Task: estimate the DFT-HSE06 result for a neutral scandium vacancy (VSc) in tetragonal scandium zirconium silicide (ScZrSi) [P4/nmm] (periodic cell with 24 atoms).
Answer: density of states within about 0.4 eV of the Fermi level 0.548 states/eV per atom

Task: estimate the DFT-r2SCAN result for tetragonal In₃Sn intermetallic [P4/mmm].
Answer: density of states within about 0.4 eV of the Fermi level 0.467 states/eV per atom

Task: estimate the DFT (LDA) result for tetragonal lanthanum rhodium nickel arsenide (La₂Rh₃NiAs₄) [P4̄m2].
Answer: density of states within about 0.4 eV of the Fermi level 0.616 states/eV per atom

Task: estimate the DFT-PBEsol result for hexagonal Ni₇Cu₂ intermetallic [P6̄2m].
Answer: density of states within about 0.4 eV of the Fermi level 1.496 states/eV per atom, spin polarisation near the Fermi level -56.93 % and largest spin moment on one atom 0.691 μB

Task: estimate the WC result for monoclinic BaSbP₂ [C2/m].
Answer: density of states within about 0.4 eV of the Fermi level 0.138 states/eV per atom

Q: What does DFT-HSE06 give for a neutral hafnium antisite on the indium site (HfIn) in hexagonal Hf₃Zr₃In intermetallic [P6₃/m] (periodic cell with 28 atoms)?
A: The density of states within about 0.4 eV of the Fermi level is 0.671 states/eV per atom.

Task: estimate the GFN1-xTB (tight binding) result for a neutral Se vacancy (site 4 of 8) in Nb2WMoSe8 [P3m1] (36-atom cell) (remark: doubtful: it relaxed to a cell whose proportions differ from the given one's by over 8%).
Answer: density of states within about 0.4 eV of the Fermi level 0.589 states/eV per atom

Task: estimate the DFT-PBEsol result for a neutral scandium antisite on the magnesium site (ScMg) (site 1 of 3) in tetragonal CaMg₅Sc₄ intermetallic [P4/mmm] (periodic cell with 40 atoms).
Answer: density of states within about 0.4 eV of the Fermi level 1.150 states/eV per atom

Task: estimate the DFT-HSE06 result for a neutral Sc vacancy in MgSc2ZrO [P4/mmm] (40-atom cell).
Answer: density of states within about 0.4 eV of the Fermi level 0.483 states/eV per atom

Q: What does optB88-vdW give for substitutional lithium on the aluminum site (LiAl) in hexagonal aluminum boride (AlB₂) [P6/mmm] (substitution level 1/24)?
A: The density of states within about 0.4 eV of the Fermi level is 0.115 states/eV per atom.

Q: What does r2SCAN+rVV10 give for a neutral selenium antisite on the molybdenum site (SeMo) (site 2 of 2) in monoclinic niobium tungsten molybdenum selenide (NbWMo₂Se₈) [Cm] (periodic cell with 24 atoms)?
A: The density of states within about 0.4 eV of the Fermi level is 0.423 states/eV per atom.

Task: estimate the DFT-PBEsol result for a neutral Te vacancy (next to 2 Ti and 1 Zr) in a sheet of Ti2ZrMoTe8 (24-atom cell) (remark: not the ground state).
Answer: density of states within about 0.4 eV of the Fermi level 0.522 states/eV per atom, spin polarisation near the Fermi level 1.43 %, net spin moment of the cell 0.187 μB and largest spin moment on one atom 0.057 μB

Task: estimate the SCAN result for rhombohedral zirconium phosphide (ZrP) [R3m].
Answer: density of states within about 0.4 eV of the Fermi level 0.258 states/eV per atom

Task: estimate the DFT-r2SCAN result for a neutral hafnium vacancy (VHf) in cubic ScHfCuGa intermetallic [F4̄3m] (periodic cell with 32 atoms) (remark: doubtful).
Answer: density of states within about 0.4 eV of the Fermi level 0.620 states/eV per atom, net spin moment of the cell 4.893 μB and largest spin moment on one atom 0.341 μB

Task: estimate the DFT-r2SCAN result for substitutional iron on the nickel site (FeNi) in hexagonal CoNiAl₆ intermetallic [P6̄m2] (substitution level 1/4).
Answer: density of states within about 0.4 eV of the Fermi level 0.260 states/eV per atom

Q: What does DFT-PBEsol give for I substituting for Te in Sc4As3Te [Cmmm] (1 in 4)?
A: The density of states within about 0.4 eV of the Fermi level is 0.330 states/eV per atom.

Task: estimate the DFT-PBEsol result for Ti substituting for Mo in A15 Mo3Pt [Pm-3n] (1 in 24).
Answer: density of states within about 0.4 eV of the Fermi level 0.987 states/eV per atom

Task: estimate the r2SCAN+D3(BJ) result for a neutral tungsten vacancy (Vac_W) (site 3 of 3) in trigonal VW₃S₇Se [P3m1] (periodic cell with 36 atoms).
Answer: density of states within about 0.4 eV of the Fermi level 0.254 states/eV per atom, spin polarisation near the Fermi level -18.46 %, net spin moment of the cell 2.94 μB and largest spin moment on one atom 0.954 μB

Q: What does rVV10 give for substitutional oxygen on the fluorine site (OF) (site 1 of 4) in monoclinic gold fluoride (Au₃F₈) [P2₁/c] (with 6.25% oxygen)?
A: The density of states within about 0.4 eV of the Fermi level is 0.302 states/eV per atom.

Q: What does DFT-r2SCAN give for substitutional lead on the antimony site (PbSb) in rhombohedral Hf₂GeSb [R3m] (substitution level 1/13)?
A: The density of states within about 0.4 eV of the Fermi level is 0.496 states/eV per atom.

Q: What does DFT-r2SCAN give for substitutional indium on the tin site (InSn) (next to 1 Ge and 3 Sn) in monoclinic tin germanide (SnGe₂) [Cm] (substitution level 1/12) (remark: doubtful: the average over energy may be far from the value at the Fermi level itself, and can even change the other way)?
A: The density of states within about 0.4 eV of the Fermi level is 0.091 states/eV per atom.

Q: What does DFT-PBEsol give for hexagonal titanium tin bismuth nitride (Ti₄SnBiN₂) [P6̄m2]?
A: The density of states within about 0.4 eV of the Fermi level is 0.588 states/eV per atom.

Task: estimate the r2SCAN+rVV10 result for substitutional cobalt on the vanadium site (Co_V) (site 1 of 2) in bixbyite V₂O₃ (substitution level 1/16).
Answer: density of states within about 0.4 eV of the Fermi level 0.416 states/eV per atom, spin polarisation near the Fermi level 99.52 %, net spin moment of the cell 32 μB and largest spin moment on one atom 2.612 μB

Task: estimate the DFT-PBEsol result for W substituting for Ti in TiRhAs [P31m] (1 in 9).
Answer: density of states within about 0.4 eV of the Fermi level 0.669 states/eV per atom

Q: What does DFT-PBEsol give for cubic Mo₆CoAg intermetallic [Pm3̄]?
A: The density of states within about 0.4 eV of the Fermi level is 1.032 states/eV per atom, the spin polarisation near the Fermi level is -11.41 % and the largest spin moment on one atom is 0.845 μB.

Task: estimate the DFT-r2SCAN result for a neutral hafnium vacancy (VHf) (site 2 of 2) in hexagonal yttrium hafnium nitride (YHf₃N₄) [P6₃/mmc] (periodic cell with 48 atoms).
Answer: density of states within about 0.4 eV of the Fermi level 0.245 states/eV per atom

Q: What does r2SCAN+SOC give for Ti3MoC3 [Cmcm]?
A: The density of states within about 0.4 eV of the Fermi level is 0.329 states/eV per atom.

Task: estimate the rev-vdW-DF2 result for substitutional aluminum on the magnesium site (AlMg) (12-fold site) in monoclinic Mg₈LaZn₄ intermetallic [C2/m] (substitution level 1/16).
Answer: density of states within about 0.4 eV of the Fermi level 0.371 states/eV per atom

Task: estimate the DFT-HSE06 result for a neutral aluminum vacancy (VAl) in trigonal Hf₃RhCo₂Al₃ intermetallic [P31m] (periodic cell with 27 atoms).
Answer: density of states within about 0.4 eV of the Fermi level 0.429 states/eV per atom

Q: What does DFT-r2SCAN give for cubic In [P4₁32]?
A: The density of states within about 0.4 eV of the Fermi level is 0.406 states/eV per atom.

Q: What does DFT-PBEsol give for Zn substituting for Cu in L12 AuCu3 [Pm-3m] (1 in 24)?
A: The density of states within about 0.4 eV of the Fermi level is 0.302 states/eV per atom.

Task: estimate the TM result for a neutral indium antisite on the palladium site (InPd) in tetragonal In₂Cu₂PdPtZr₂ [P4̄m2] (periodic cell with 32 atoms).
Answer: density of states within about 0.4 eV of the Fermi level 0.316 states/eV per atom